First-principles data

With r²SCAN+D3(BJ)-ATM, we obtain for a neutral Pt-site vacancy (site 5 of 5) in PdPt5GeSi5 (P4mm, No. 99) (48-atom supercell) a density of states within about 0.4 eV of the Fermi energy of 0.196 states/eV per atom.